DFT results

Compound & Space group & Theory & Result \\
\hline
cubic Mo-Mn-Ga compound MoMn4Ga & F-43m & r2SCAN meta-GGA & states at the Fermi level per eV per atom of its element (Mo 4d) 1.27; states at the Fermi level per eV per atom of its element (Mn 3d) 0.89; states at the Fermi level per eV per atom of its element (Ga 4s) 0.028; states at the Fermi level per eV per atom of its element (Ga 4p) 0.29 \\
monoclinic EuNpO4 (europium neptunium oxide) & C2/c & r2SCAN+U & formation energy -3.36 eV/atom \\
triclinic CoGe2O6Zn & P-1 & r2SCAN+U & shear modulus 51.8 GPa; Young's modulus 134 GPa; Poisson ratio 0.30; density 5.43 g/cm³; hydrostatic bulk modulus 93.7 GPa; universal anisotropy index 1.4 \\
Ba4ZnO & Cmcm & r2SCAN meta-GGA & mean Bader basin volume (Ba) 47.0 Å³; mean Bader basin volume (Zn) 61.7 Å³; mean Bader basin volume (O) 19.4 Å³ \\
orthorhombic Zr-Nb-Ru compound ZrNb3Ru4 & Pmmm & r2SCAN meta-GGA & wavelength (dip in reflectance) 720 nm; reflectance (dip in reflectance) 50 % \\
triclinic Pd13S2 (palladium sulfide) & P-1 & r2SCAN meta-GGA & formation energy -0.10 eV/atom \\
VMnRuRh & F-43m & r2SCAN meta-GGA & nearest neighbours (Mn–Rh) 2.61 Å; nearest neighbours (V–Ru) 2.61 Å \\
Tl2CeSe2Cl2 & I4/mmm & r2SCAN+rVV10 & energy above hull 139 meV/atom; cohesive energy 3.84 eV/atom; density 5.37 g/cm³; formation energy with spin-orbit coupling -1.352 eV/atom \\
rhombohedral Sc-Co-Pt-Zn compound Sc4Co2PtZn & R-3m & r2SCAN meta-GGA & sizes of spin moments (with spin-orbit coupling, Co) 1.50 μB \\
orthorhombic Pt-Ag compound Pt7Ag3 & Amm2 & r2SCAN meta-GGA & nearest neighbours (Pt–Pt) 2.75 Å; nearest neighbours (Ag–Ag) 2.80 Å; nearest neighbours (Pt–Ag) 2.80 Å \\
Mg2GaSbN4 & Pmn21 & r2SCAN meta-GGA & electron density of states mass 0.20 m_e; effective density of conduction states at 300 K 2.2e+18 per cm³; distance to the next conduction band 1.83 eV; hole mass 1.7 m_e; hole density of states mass 3.6 m_e; effective density of valence states at 300 K 1.7e+20 per cm³ \\
Y9Mg5Ni4 & P4/mmm & r2SCAN meta-GGA & interband ε2 (3 eV) 11; interband ε2 (5 eV) 4.7 \\